* Hf₇Ge₂N₁₀ (P-3m1), (0001)-oriented surface: r2SCAN meta-GGA γ_surf 0.10 J/m2
* V₃Si₂O₈ (Pc): r²SCAN+U thermal-conductivity-weighted median phonon mean free path Λ50 at 300 K (Boltzmann transport, r2SCAN with Hubbard U) 87.2 nm, 4-phonon to total scattering rate ratio τ_4ph⁻¹/τ_tot⁻¹ for heat-carrying modes (phonon BTE, r2SCAN+U, 300 K) 1.5 %
* CdCu₂GeTe₃S (Cm): HSE06 hybrid DFT theoretical lowest direct bandgap 0.83 eV, theoretical Eg (with SOC) 0.63 eV
* BiMgNa (P4/nmm), temperature: 300, mass of: Bi, mass: 121.8: Boltzmann equation in r²SCAN+rVV10, with Bi's mass set to 121.8 wave-like tunneling fraction of the lattice thermal conductivity at 300 K from the Boltzmann transport equation in r2SCAN with the mass of one element altered 3.33 %, Γ_4ph/Γ_total of heat-carrying phonons at 300 K (r2SCAN, BTE, mass of one element changed) 14.4 %, mean free path above which phonons carry half of the heat at 300 K (Boltzmann transport equation, r²SCAN, altered mass for one element) 19.8 nm, a-axis lattice thermal conductivity κ_lat at 300 K with mass substitution on one element (r2SCAN, phonon BTE) 2.96 W/(m K), κl,b (300 K, BTE, r2SCAN, mass substitution on one element) 2.96 W/(m K), c-axis lattice thermal conductivity at 300 K from the Boltzmann transport equation in r2SCAN with the atomic mass of one element altered 1.65 W/(m K)
* ordered Cs₁.₅Rb₀.₅HfO₃ (Ama2): r2SCAN meta-GGA magnetization M 0.00 μB per atom
* Zn4SiO6 (P3), temperature: 300, bands: hse06, carriers: electrons, doping: 19: strained cells' levels (r²SCAN, without spin-orbit coupling) deformation potential Ξ of the conduction band 3.9 eV
* TbCsO₂ (P6₃/mmc): r²SCAN+rVV10 density ρ 7.31 g/cm³, energy relative to the most stable decomposition products -64 meV atom⁻¹
* L21 SnPd₂Tm: r2SCAN meta-GGA formation enthalpy -0.92 eV per atom
* GaGeSe (P-3m1): HSE06 hybrid DFT smallest vertical energy difference, up to 5 eV, between the electron band and the next band near the conduction band edge in HSE06 1.05 eV, mean conduction-band effective mass parallel to the layers from HSE06 0.14 m_0
* ordered Sr₀.₂₅Ca₀.₇₅Te (Pm-3m): r2SCAN meta-GGA density ρ 4.40 g/cm³, energy relative to the most stable decomposition products 17 meV atom⁻¹, atomisation energy per atom 4.08 eV per atom
* MgSnB₂O₆ (R-3), (10-14)-oriented surface: r2SCAN meta-GGA ionisation energy 7.13 eV
* Hf27N26 (Fm-3m): r2SCAN meta-GGA bulk elastic modulus 275 GPa
* Na2InHf2N4F (R-3m), temperature: 300: Boltzmann equation in the hybrid HSE06 orientationally averaged κph at T = 300 K from the BTE with HSE06 force constants 9.42 W/(m K), smallest eigenvalue of the HSE06 κl tensor at 300 K 2.04 W/(m K), maximum-to-minimum directional phonon thermal conductivity ratio at 300 K from HSE06 6.4, HSE06 average phonon linewidth-to-frequency ratio at 300 K 2.2 %, coherence (tunnelling) conductivity normalised to total κL at 300 K (HSE06 + BTE) 3.01 %
* TcMo₇ (Im-3m), spin-orbit: if heavy: anisotropic Eliashberg theory in r²SCAN Tc (anisotropic Eliashberg, r2SCAN, any SOC correction included) 10.4 K
* delafossite CuAlO2 (R-3m), temperature: 300: HSE06 hybrid DFT lattice thermal cond. κ_latt ∥ c (T = 300 K, HSE06, Boltzmann eq.) 76.34 W/(m K) [experimental value: thermal conductivity 3.5 W/(m K) (delafossite, 298 K)]
* TiPbBa₂O₆ (Pmc2₁): r2SCAN meta-GGA m*_DOS,e 0.53 m_0, hole density-of-states effective mass 6.59 m_0, minimum interband spacing to the next-higher band over near-edge electron states 2.25 eV, electron effective mass in the lightest direction 0.46 m_0, effective electron mass mn* in the direction of largest mass 0.58 m_0, magnitude of the exchange splitting of the conduction band edge 0.00 eV